Computed values

RuC2 in Pmmn, neutral C vacancy (V(C)), 24-atom supercell, Ru-rich conditions; DFT-r2SCAN; defect formation enthalpy ΔH_f: 2.81 eV